DFT results

r2SCAN predicts that Mo2Ni [No. 225] (remark: doubtful: it includes the strain energy of another functional's geometry) has a formation energy of 0.7 eV per atom.